Simulation summary

We ran r²SCAN+rVV10 on the etch step (*N)2(*NH)Si(OH) + HCl(g) → (*N)2(*NH)SiCl + H2O(g) (HCl replacing OH) on (0001)-oriented β-Si₃N₄ covered by NH₂ and NH species at respective areal densities of 6.0 and 6.0 per nm² (lateral cell size: 1.50 nm²) (remark: a proton is already shared or passed in the adsorbed state) and found that its zero-point correction to the activation barrier (from the adsorbed state) is -0.04 eV and its zero-point correction to the adsorption energy before reaction is 0.15 eV.